DFT results

According to r2SCAN+rVV10, C5H12BaCl2O11P2 (C2/m) has an avg. Bader charge (Ba) of 1.73 e, an avg. Bader charge (H) of 0.35 e, an avg. Bader charge (C) of 0.47 e, an avg. Bader charge (P) of 3.63 e, an avg. Bader charge (O) of -1.37 e and an avg. Bader charge (Cl) of -0.21 e. According to r2SCAN meta-GGA, orthorhombic Zr2RhPd (Pmc2_1) has a formation energy of -0.78 eV/atom. At the r2SCAN+rVV10 level, triclinic C16H13BrN2O4S (P-1) shows a conduction-band effective mass of 4.10 m_0. According to r2SCAN meta-GGA, cubic MnNiRhAl (F-43m) has a wavelength of the dip in reflectivity of 450 nm and a reflectivity at the dip of 39 %.